First-principles data

MgZnGe$_2$As$_4$ in #82 | GLLB-SC | hole conductivity effective mass (directional harmonic mean) 0.126 m_e
MgMoRuIr in #216 | TPSS | atomic volume 14.8 Å3/atom
Rb2NaLiSe2 in P-4m2 | PBEsol | static dielectric constant 9.8
CoSi (cobalt monosilicide) in #62, -2.4% biaxial strain in the (001) plane | HSE06 | softest optical mode frequency at q = 0 (negative if unstable) 136.9 cm-1
B$_4$PSb$_3$ in #160 | r²SCAN | ρ$_{calc}$ 5.539 g cm⁻³ | average nearest-neighbour interatomic distance 2.146 Å | unit-cell parameter a 3.599 Å | lattice parameter c 35.24 Å | mean distance between the boron site and the 4 closest atoms 2.204 Å
Ti$_2$Se$_3$ in #167, -0.5% biaxial strain in the (0001) plane | PBEsol (remark: without LO-TO splitting) | maximum zone-center phonon frequency (no LO-TO splitting) 311 cm-1
Ba$_4$GeP in #123 | LDA | atomic volume 36.9 Å3/atom
Ta2Nb2Mo3Pt in Pmmm | r²SCAN | ρ$_{calc}$ 12.85 g cm⁻³ | average nearest-neighbour interatomic distance 2.749 Å | unit-cell parameter a 3.257 Å | unit cell dimension b 4.529 Å | lattice parameter c 9.030 Å | avg. distance from Nb to its 8 NNs 2.788 Å
tetragonal PTO, +2% biaxial strain in the (110) plane | r²SCAN (remark: doubtful: two programs disagree under PBEsol) | lattice thermal conductivity in the c direction at room temperature 3.333 W m⁻¹ K⁻¹ [experiment: unstrained PbTiO3 (P4mm): thermal conductivity 2 W/(m K) (single crystal)]
CuGeNO in Pmc21 | mBEEF | atomic volume 13.4 Å3/atom
Ba2SrMoO6 in Fm-3m | HSE06 | calculated E$_g$ 3.53 eV
Mg4SSe2Te in P-4m2, -0.8% uniaxial strain along [110] | r2SCAN0 | calculated minimum vertical band gap 3.957 eV
C16 Zr2Ni in I4/mcm | PBEsol+DMFT | largest long-lived d-shell local moment in the paramagnetic state 0.032 Bohr magnetons | maximum equal-time d-shell moment 1.039 Bohr magnetons | m*/m$_{band}$ 1.049
VWAuPt in #47 | r²SCAN | ρ$_{calc}$ 17.20 g cm⁻³ | average nearest-neighbour interatomic distance 2.696 Å | unit-cell parameter a 3.775 Å | unit cell dimension b 3.850 Å | lattice parameter c 4.163 Å | mean distance between the gold site and the 12 closest atoms 2.780 Å
GdSnO in #129 | PBEsol+SOC | magnetic moment per atom 2.31 μB/atom
LuPdSi in #194 | PET-MAD-S 1.6 (machine-learned potential) (remark: without LO-TO splitting) | maximum zone-center phonon frequency (no LO-TO splitting) 315 cm-1